Zr₅Ni₄Al (No. 83) (+1.6% [110] uniaxial strain) was studied in MACE-MPA-0 (machine-learned potential), where its energy relative to the unstrained cell equals 1.091 meV/atom and its uniaxial stress, positive in tension equals 1.296 GPa.

Ta₂NbAl₅ (No. 139) was studied in TM, where its volume equals 16.0 Å³ per atom.

Within PBEsol, DyPtSb (No. 119) is found to have a density of states within about 0.4 eV of the Fermi level of 1.769 states/eV per atom and a largest spin moment on one atom of 4.713 μB.

Within N12, MgAu₄In₂ (No. 139) is found to have a formation energy of -0.12 eV per atom.

Within PBEsol, SrCuBi (P-6m2) is found to have an elastic constant C13 of 16.54 GPa, an elastic constant C33 of 72.12 GPa, an elastic constant C44 of 21.30 GPa, a Poisson's ratio (Hill average) of 0.257, a longitudinal speed of sound in a polycrystal of 3.391 km/s and a transverse speed of sound in a polycrystal of 1.940 km/s.

Within DSH, C₂H₃AgClN (No. 11) (at 3 GPa) is found to have a calculated smallest direct gap of 5.815 eV.

Ba4Sn2Sb5 (P2/m) was studied in PET-OMat-S (machine-learned potential), where its volume equals 36.7 Å³ per atom.

TaSn (No. 139) was studied in r2SCAN, where its volume equals 22.5 Å³ per atom.

AlPb₂TaO₆ (No. 87) (with the lattice vectors of ScPb₂TaO₆) was studied in HSE06, where its calculated band gap equals 3.75 eV.

Within PET-MAD-S 1.6 (machine-learned potential), LaZnGa3 (I-4m2) is found to have a shear modulus (Hill average) of 38.03 GPa, a Young's modulus (Hill average) of 98.03 GPa, an elastic constant C11 of 127.2 GPa, an elastic constant C12 of 49.92 GPa, an elastic constant C13 of 53.73 GPa and an elastic constant C33 of 127.5 GPa.

Within HSE06, KAgHgS₂ (No. 12) (+1.5% (010) biaxial strain) is found to have a calculated band gap of 1.20 eV.

ScRu₂As₂ (No. 139) was studied in PET-MAD-S 1.6 (machine-learned potential), where its bulk modulus equals 144 GPa.

Y₄FeNi₃ (No. 139) was studied in SevenNet-l3i5 (machine-learned potential) (remark: without LO-TO splitting), where its highest zone-center phonon equals 197 cm⁻¹.

TiMo₂Si₃Ge₃ (No. 5) was studied in r2SCAN, where its shortest distance from Si to its first shell of neighbours equals 2.554 Å and its longest distance from Si to its first shell of neighbours equals 2.828 Å.

Within HSE06, 1T-SiTe₂ (remark: doubtful: it includes the strain energy of another functional's geometry) is found to have a formation energy of 0.04 eV per atom.

Within DD-r2SCANH, C18H16Cl2N4Pd (P-1) (at 1 GPa) is found to have a calculated band gap of 5.51 eV.